1. ZnEt2 adsorbed on Ge(111), with one H on each top Ge atom, coverage 0.80 per nm², intact: r2SCAN+rVV10 minimum nonbonded Zn(ads)···H(surf) distance 2.24 angstrom